Within LAK on r2SCAN geometries, 3C-SiC (space group F-43m) doped with 3.0×10²¹ cm⁻³ Be occupying 6.25% of the Si sites (periodic array of neutral dopants, at the undoped r2SCAN lattice, site symmetry -43m, no spin-orbit coupling) (remark: not checked against measurements; another form is close in energy, and other methods may prefer it) is found to have a cell volume times rms matrix element of the dopant potential between valence states separated by 1.02 Å⁻¹ and lying 0.17 eV from the band edge of 73 eV Å³.
Within PBEsol on HSE06 geometries, N on O's site next to Y on Al's site in alpha-Al2O3 in R-3c (charge 0, spin 1/2, about C1 symmetry, nucleus: Al with 5 O at 1.83 to 1.99 Å and 1 N at 1.92 Å, 1.92 Å from the atom with the most spin) is found to have a Voronoi spin population of the atom of 0.002 electrons.
An Al–N defect pair (Al_Si–N_O) in sinoite (disilicon dinitride oxide) (charge 0, spin 1, about C1 symmetry, nucleus: Al with 4 N at 1.78 to 1.88 Å, part of the defect, 1.88 Å from the atom with the most spin) was studied in DFT-HSE06, where its ²⁷Al quadrupolar coupling constant equals 11.6 MHz, its asymmetry parameter η equals 0.40, its Voronoi spin population of the atom equals -0.005 electrons, its integrated s spin density inside the atomic PAW sphere equals -0.005 electrons, its local p-channel spin population (PAW-sphere projection) equals -0.010 electrons and its d contribution to the site's PAW-sphere spin magnetisation equals 0.003 electrons.
Within DFT-r2SCAN, an In atom (with a share of the trapped electrons; neighbours O at 2.13, 2.15 and 2.24 Å; nearest metal Zn at 3.20 Å; 1.56 Å from the defect) at an O vacancy (charge 0; the missing O was bonded to 3 In; nearest metals In at 1.6 Å, In at 2.0 Å, In at 2.4 Å, Zn at 3.1 Å and In at 3.5 Å) in amorphous In-Zn mixed oxide with a molar In-to-Zn ratio of 2:1 (remark: such values missed their lab check, which had only other elements; a learned potential made the glass) is found to have a C_Q(¹¹⁵In) of 301 MHz and an electric field gradient asymmetry parameter of 0.35.
A B–P defect pair (B_C–P_C) in 4H-silicon carbide (4H polytype, charge +1, spin 1/2, on the quasi-cubic site of C and the quasi-cubic site of C, about C1 symmetry) was studied in PBEsol on HSE06 geometries, where its N↑ − N↓ summed over all B atoms equals 0.24 electrons, its N↑ − N↓ summed over all C atoms equals 0.47 electrons, its N↑ − N↓ summed over all P atoms equals 0.08 electrons and its N↑ − N↓ summed over all Si atoms equals 0.21 electrons.
Within binary-encounter-Bethe (BEB) theory on G0W0 levels//ωB97X-D3(BJ), gaseous RhO (name: rhodium monoxide) (remark: not checked against measurements) is found to have a total electron-impact ionization cross section at the peak of 8.58 Å² and an energy of the electron-impact ionisation cross-section maximum of 80 eV.
Within r2SCAN+rVV10//rev-vdW-DF2, H adlayer on the Ir(100) surface (1.19 nm² cell) is found to have an average formation energy per adsorbate at a coverage of 15.9 nm⁻², relative to gas-phase H2 of -0.78 eV, an average formation energy per adsorbate at a coverage of 21.0 nm⁻², relative to gas-phase H2 of -0.70 eV and an average formation energy per adsorbate at a coverage of 23.5 nm⁻², relative to gas-phase H2 of -0.65 eV.
The reaction Si3H8(g) → Si3H7* + H* (dissociative adsorption) at the two atoms of one dimer (bare Si and bare Si) on otherwise Cl-terminated Si(001)-(2×1) (2.36 nm² cell) was studied in rev-vdW-DF2//r2SCAN+rVV10 (remark: r2SCAN+rVV10 missed its lab check on barriers), where its activation energy from the adsorbed state equals 0.29 eV, its saddle-point energy relative to the reactant asymptote equals -0.46 eV, its reverse barrier equals 1.88 eV and its overall activation energy (maximum energy increase from any state to any later state) equals 0.29 eV.
Within rev-vdW-DF2, the band of the symmetric Hf-O stretch of O bonded to C and Hf (mixed with the O-C stretch of CH3 bonded to O; one mode per cell) at the reacting site after the step O-Hf(OMe)3* + H2S → O-Hf(OMe)2(SH)* + MeOH (earlier: Hf(OMe)4 monomer binds at O-H and loses OMe as MeOH) on Q³ α-cristobalite SiO2(101) surface (4.9 SiOH nm⁻²) (1.6 nm² cell) (remark: such values missed their lab check in r2SCAN+rVV10; the product may have lower forms; less sure, as it couples to atoms that were held) is found to have a harm. freq. of 491 cm^-1.
Within DFT-PBEsol, perovskite CaTiO3 with 1 La for Ca and 1 K for Ca in 8 formula units (lowest arrangement found, stress-free, space group R3, pseudocubic axes a ≤ b ≤ c, single domain at 0 K and fixed strain) (remark: the same calculation in r2SCAN+rVV10 missed its lab check; the perovskite cell's tilts and polarity may come from its cation order; the cell is polar, so this may be a frozen ferroelectric's response; r2SCAN+rVV10 overestimates undoped CaTiO3's permittivity) is found to have a minimum eigenvalue of the total (electronic + ionic) dielectric tensor of 49.0, a second-largest eigenvalue of the total (electronic + ionic) dielectric tensor of 143 and a static dielectric constant κ along the highest-permittivity principal axis of 143.
Interstitial Mn in GaAl7N8 (gallium aluminum nitride) in Cm (an ordered alloy) was studied in DFT-r2SCAN (remark: a lower state may be missing), where its number of unpaired electrons (q = +4) equals 3, its number of unpaired electrons (q = +3) equals 2, its number of unpaired electrons (q = +1) equals 0.0, its number of unpaired electrons (q = 0) equals 3, its number of unpaired electrons (q = -2) equals 3 and its m_loc(Mn), q = +4, PAW-sphere projection equals 2.68 Bohr magnetons.
Within r2SCAN on r2SCAN+rVV10 geometries, an O atom (bonded to C, and to Zr of the surface; O-C 1.17 Å, O-surface Zr 2.43 Å; one of 2 alike) of intact adsorbed W(CO)6 on clean monoclinic ZrO2(-111) surface (coverage 0.75 per nm²) is found to have a net Bader charge of the oxygen atom in the ground state of -1.23 e, a Bader charge of O with the core hole (hole charge included) of -0.76 e, an increase in the adsorbate's Bader electron population with the core hole (an overestimate of the charge transfer) of 0.16 and a max–min spread in initial-state O 1s chemical shifts among like atoms of 0.17 eV.
Within DFT-HSE06, a N_3≡Si configuration, Si substituting for the dangling-bond Ga, near the interface of Si3N4 on the polar GaN faces (0.6 Å into the GaN from interface 1, the Ga face, (0001), of GaN against Si3N4) (remark: one site in one model) is found to have a shortest bond distance from the Si atom, to a neighbouring N, charge state +2 of 1.706 Å and an IAO partial charge on Si (charge state +2) of 1.46 e.
the dissociation of adsorbed Si3H8 into adsorbed SiH3SiHSiH3 and adsorbed H on the Si-terminated (011) surface of IrSi (b < a < c setting) precovered with 8.9 Cl per nm² (1.57 nm² cell) was studied in rev-vdW-DF2 (remark: this method missed its lab check on clean surfaces' barriers; the layer rearranges into a higher form than its reference, and a lower one may exist), where its transition-state energy relative to the separately adsorbed products equals 1.49 eV.
Mn migration by the interstitial mechanism in ZrSiO4 in I41/amd (path: the lowest for long-range travel along one line, charge +3) was studied in DFT-HSE06 (remark: the supercell may bias an open shell's anisotropy; not checked against measurements), where its lowest eigenvalue of the saddle-point elastic dipole tensor relative to the orientation-averaged ground state (positive for lattice expansion) equals -2.3 eV, its ΔP2 (ΔP1 ≤ ΔP2 ≤ ΔP3), principal values of the saddle-point elastic dipole minus the orientation-averaged ground-state dipole, positive = expansive equals 1.3 eV and its largest principal value of the saddle-point elastic dipole tensor relative to the orientationally averaged ground-state dipole tensor (positive for lattice expansion) equals 3.2 eV.
Within LAK on r2SCAN geometries, an O atom (bonded to 3 In and 1 Zn; 3.72 Å from the defect) at an O vacancy (charge 0; the missing O was bonded to 1 In and 3 Zn; nearest metals In at 1.7 Å, Zn at 1.8 Å, Zn at 2.1 Å, Zn at 2.5 Å and In at 3.3 Å) in amorphous In-Zn mixed oxide with a molar In-to-Zn ratio of 1:3 (remark: such values missed their lab check; a learned potential made the glass; it may ionize in a larger cell) is found to have an electric quadrupole coupling constant C_Q of the O-17 nucleus of -2.16 MHz.
A C atom (bonded to 3 H and Si; one of 2 alike) of intact adsorbed SiMe2(NMe2)2 on bare Si0.5Ge0.5(100), with buckled dimers (p(2×2)) (coverage 0.82 per nm²) was studied in HSE06 ΔSCF on r2SCAN+rVV10 geometries (remark: its lab check passed, but had no case like this; one random arrangement of the alloy; at best metastable, as a reacted form is lower), where its C 1s BE (vs. E_vac of the adsorbate-free surface, one-point calibration to experiment) equals 289.47 eV.
An O atom (bonded to H and C, and to 2 Ta of the surface) of intact adsorbed iPrOH on bare Ta(110) slab (coverage 0.81 per nm²) was studied in RPBE ΔSCF on r2SCAN+rVV10 geometries (remark: not checked against measurements; at best metastable, as a reacted form is lower), where its core-level O 1s binding-energy shift (relative to O bonded to H and C in gaseous iPrOH, after adding the adsorbate-free surface's work function) equals -0.16 eV.
Within HSE06 on r2SCAN geometries, an O atom (bonded to 4 Zn; 3.64 Å from the defect) at an O vacancy (charge +2; the missing O was bonded to 1 Ga and 2 Zn; nearest metals Ga at 2.4 Å, Zn at 2.7 Å, Zn at 2.7 Å, Zn at 2.7 Å and Zn at 2.8 Å) in amorphous Ga-Zn oxide (Ga:Zn = 1:5) (remark: such values missed their lab check; a learned potential made the glass) is found to have an electric quadrupole coupling constant C_Q of the O-17 nucleus of -1.72 MHz.
indium on the phosphorus site near the Al2O3/indium-terminated InP(001) interface (4.7 Å into the InP from interface 2, the lower cation-terminated (001) face of InP against Al2O3, at a site bonded to 4 In) was studied in DFT-HSE06 (remark: one site in one model; this method missed its lab check), where its Fermi level above the amorphous Al2O3 VBM at which charge states 0 and -1 have equal formation energy equals 2.24 eV and its E_CBM(a-Al2O3) − ε(0/-1) equals 3.19 eV.
Within r2SCAN molecular dynamics, a recoiling S atom in WS2 (2H polytype, bonded to 3 W, 150-atom cell at 0 K, at r2SCAN+rVV10's lattice, kicked along [-1 0.24 0.76 0.03], 38° from pointing at a bonded neighbour, on a line that passes 0.9 Å from the S atom 3.0 Å ahead) is found to have a highest kinetic energy reached by any atom except the primary knock-on atom after a recoil of 6.91 eV of 0.8 eV, a highest kinetic energy reached by any atom except the primary knock-on atom after a recoil of 9.95 eV of 1.3 eV, a highest kinetic energy reached by any atom except the primary knock-on atom after a recoil of 11.9 eV of 1.6 eV, a highest kinetic energy reached by any atom except the primary knock-on atom after a recoil of 14.3 eV of 1.3 eV, a highest kinetic energy reached by any atom except the primary knock-on atom after a recoil of 17.2 eV of 1.8 eV and a highest kinetic energy reached by any atom except the primary knock-on atom after a recoil of 18.8 eV of 2.2 eV.
Within harmonic transition-state theory on r2SCAN+rVV10//rev-vdW-DF2, the reaction MoCp2Cl2* → Mo(cyclo[CCHCHCHCH])CpCl2* + H* on Mo(110) precovered with 9.1 CO per nm² (1.75 nm² cell) (remark: the same calculation in rev-vdW-DF2 missed its lab check on clean surfaces' barriers; an adsorbed state may be short-lived; may be too fast, as any rise to the separated fragments isn't counted) is found to have a log10 of the forward rate constant in s⁻¹ at 200 °C of 0.0, a log10 of the forward rate constant in s⁻¹ at 300 °C of 2.2 and a log10 of the forward rate constant in s⁻¹ at 400 °C of 3.7.
Interstitial H next to interstitial H in α-quartz GeO2 in P3121 (charge 0, C2 symmetry) was studied in RPBE at r2SCAN's lattice, where its H–H bond length at the defect equals 0.737 Å.
Within HSE06 on r2SCAN geometries, GaAlAs2:Si (P-4m2, [Si] = 6.8×10²⁰ cm⁻³, 6.25% of Ga sites) (ordered alloy, periodic array of neutral dopants, at the undoped r2SCAN lattice, no spin-orbit coupling) (remark: this method missed its lab check) is found to have an optical effective mass along the c axis (undoped host, rigid bands, same electron concentration) of 0.368 m_e and an optical effective mass for E ⊥ c (pure host, rigid bands, equal electron count) of 0.307 m_e.
Within DFT (LDA), HfO2 + 12.5 at.% Al (cation basis), orthorhombic Pbca, antipolar, with 3.12% of O sites empty to balance the dopant charge (clamped to the polar phase's (001) plane at 0% biaxial strain, in its own lowest orientation, one quasi-random Hf28Al4O62 cell) (remark: not checked against measurements) is found to have a shortest lattice parameter of the pseudocubic cell of 4.937 Å, a bpc (apc ≤ bpc ≤ cpc) of 4.943 Å and a length of the longest pseudocubic cell edge of 5.182 Å.
a bilayer of GaSe-type GaInSe2 (Se-Ga-In-Se from the bottom) on GaSe-type GaInSe2 (Se-In-Ga-Se from the bottom) in AbbA BccB stacking (sites lettered from the bottom, anions in capitals) was studied in HSE06 on r2SCAN+rVV10 geometries (remark: not checked against measurements), where its average electrostatic potential at the top-layer atoms relative to the bottom-layer atoms equals -12.3 mV.
Within LAK on r2SCAN geometries, Si3Ge (P-4m2) with Ti on 6.25% of the Ge sites (7.5×10²⁰ cm⁻³) (ordered alloy, periodic array of neutral dopants, at the undoped r2SCAN lattice, no spin-orbit coupling) (remark: not checked against measurements) is found to have a mean energy of the Ti d level in the valence band (above the valence band edge) of -0.73 eV, a bottom of the Ti d level in the valence band (above the valence band edge) of -0.98 eV, a top of the Ti d level in the valence band (above the valence band edge) of -0.24 eV, a filling of the Ti d level in the valence band of 100 % and a share on Ti of the Ti d level in the valence band of 28 %.
the gas-phase dissociative ionization e⁻ + MoCl5(NiPr2) → MoCl4(NiPr2) + Cl⁺ + 2 e⁻ was studied in PBE0-D3(BJ)//ωB97X-D3(BJ) (remark: not checked against measurements), where its thermochemical threshold at 0 K equals 14.01 eV.
Within HSE06 ΔSCF on r2SCAN+rVV10 geometries, a C atom (in C10H24N3W; bonded to 3 H and N; one of 2 alike) of the adsorbed product of the step O-H* + W(NtBu)2(NMe2)2 → O-W(NtBu)2(NMe2)* + HNMe2 on hydroxylated monoclinic HfO2(-111), with 2.3 terminal OH and 2.3 bridging OH per nm² (coverage 0.76 per nm²) (remark: not checked against measurements; the product may have lower forms) is found to have a ΔBE C 1s (ref. C bonded to 3 H and N in gaseous W(NtBu)2(NMe2)2) of -0.84 eV.
Within DFT-HSE06, interstitial H near the interface of SiO2 on relaxed Si0.75Ge0.25(001) (0.2 Å into the Si0.75Ge0.25 from interface 1, bonded to 2 Si at charge +1, bonded to 1 Si at charge -1) (remark: one site in one model; its depth differs with its charge) is found to have a total spin magnetization in charge state -1 of 0.00 Bohr magnetons, a shortest bond distance from the H atom, to a neighbouring Si, charge state -1 of 1.816 Å and an IAO partial charge on H (charge state -1) of -0.28 e.
A Si atom (bonded to 4 O at 1.61 to 1.67 Å; 4.1 Å from the defect's centre; 1.2 Å into the amorphous SiO2 from the interface) at an O vacancy with added N (charge +5; 0.9 Å into the amorphous InGaZnO4 from the interface) in a stack of amorphous SiO2 on amorphous InGaZnO4 was studied in HSE06 ΔSCF (remark: atoms' shifts narrowly missed their lab check; one small model of the interface; includes a wider rearrangement of the stack; an unsure alignment; atoms move off their sites; the frozen core made Si's shifts 12% too large in test molecules), where its Si 2p chemical shift from the average binding energy in the bulk-like region of the amorphous SiO2 in the absence of the defect equals 0.86 eV.
Si–H bond cleavage by H2O in the SiH(GeH3)(OH)–H cluster model of SiGe in aqueous solution (3 further explicit waters, in pure water, associative path) was studied in ωB97M-V/C-PCM//B3LYP-D4 (remark: this method missed its lab check), where its Gibbs free energy of the reactant complex relative to the separated reactants at 25 °C equals 18.8 kJ mol⁻¹, its free energy of activation from the separated reactants to the first transition state at 25 °C (Si–O bond formation with 2 hydrogen transfers) equals 92.8 kJ mol⁻¹, its ΔG(INT) vs. separated reactants (adduct, 25 °C) equals 88.3 kJ mol⁻¹, its G_rel of the second TS (Si–H bond rupture with H transfer, 25 °C, zero at the isolated reactants) equals 108.2 kJ mol⁻¹ and its free energy of the product complex with respect to the isolated reactants at 25 °C equals -68.5 kJ mol⁻¹.